Computed values

formula; symmetry; case; method; remark; result
CuAlSSe; Pc; P1 order with 50% unlike pairs; AM05; -; hole mass (harmonic mean over directions) 0.640 m_e
Ba2Sc2O5; C2/m; -; MACE-MPA-0 (machine-learned potential); -; volume 17.2 Å³/atom
NbSn3S5Se3; Cm; -; DFT (PBEsol); -; density of states within about 0.4 eV of the Fermi level 0.301 states/eV per atom
TaNbO5; Pm; +1.6% biaxial strain parallel to (001); DFT-LDA; doubtful; hole mass (harmonic mean over directions) 2.085 m_e
Co2MgSi; Fm-3m; -; BEEF-vdW; -; "elastic constant C44 102.0 GPa; Poisson's ratio (Hill average) 0.273; longitudinal speed of sound in a polycrystal 6.808 km/s; transverse speed of sound in a polycrystal 3.807 km/s; elastic Debye temperature 556.5 K"
magnesium metaphosphate (MgP2O6); P-31m; -; vdW-DF2; -; bulk modulus 160 GPa
Cu3Si2GeP6; C2; -; hybrid DFT (HSE06); -; density of states within about 0.4 eV of the Fermi level 0.258 states/eV per atom
RhCu2Al4; Cmmm; -; DFT (r2SCAN); -; longest distance from Cu to its first shell of neighbours 3.046 Å
LiMgNiPb; F-43m; -; DFT (PBEsol); -; bulk modulus 69 GPa
C6H2F4O2; P2_1/c; -; r2SCAN+rVV10; -; volume 10.1 Å³/atom
PtSSe; P3m1; under 6 GPa pressure; rev-vdW-DF2; -; volume 17.6 Å³/atom
NpCo2; Fd-3m; (001) plane strained biaxially by +2.25%, remaining dimensions unchanged; MACE-MPA-0 (machine-learned potential); -; "energy relative to the unstrained cell 14.09 meV/atom; mean in-plane stress, positive in tension 6.752 GPa"
Zr2PtS6; P-31m; -1% biaxial strain in the (0001) plane; DFT-LDA; -; volume 20.2 Å³/atom
Mg4CuGa; I422; -; DFT (PBEsol); -; volume 18.8 Å³/atom
YNiCuZn; R3m; -2% uniaxial strain along [11-20]; DFT (PBEsol); -; "density of states within about 0.2 eV of the Fermi level 0.561 states/eV per atom; mean Fermi velocity 5.164 10⁵ m/s; energy relative to the unstrained cell 2.568 meV/atom; uniaxial stress, positive in tension -2.515 GPa"
In6O3N2; C2/m; -; vdW-DF3-opt2; -; volume 15.4 Å³/atom
Pt2Al; Pnma; +2.4% biaxial strain parallel to (010); DFT (PBEsol); -; "density of states within about 0.4 eV of the Fermi level 0.377 states/eV per atom; energy relative to the unstrained cell 13.01 meV/atom; mean in-plane stress, positive in tension 5.633 GPa"
Cu2Ge2SSe3; I4/mmm; at 4 GPa; DFT (PBEsol); -; volume 17.1 Å³/atom
Zr3S3Se2Te; P3m1; -; GFN1-xTB (tight binding); -; density of states within about 0.2 eV of the Fermi level 0.544 states/eV per atom
In2Al2NP3; P3m1; -; SevenNet-0 (machine-learned potential); doubtful: the cell is unstable against strain in DFT; "elastic constant C11 -116.3 GPa; elastic constant C12 273.6 GPa; elastic constant C13 52.87 GPa; elastic constant C33 134.6 GPa; elastic constant C44 13.10 GPa"
Ir2InB; Cmcm; uniaxial strain ∥ [010]: -1%; DFT (r2SCAN); -; volume 13.8 Å³/atom
Cu5Ge; C2/m; -; PET-MAD-S 1.6 (machine-learned potential); -; formation energy 0.03 eV/atom
C2Br3N; Cmc2_1; under 3 GPa pressure; GW (G₀W₀@HSE06); -; computed band gap 5.46 eV
Ta2W6NbCr; Amm2; -; r2SCAN+rVV10; -; volume 15.9 Å³/atom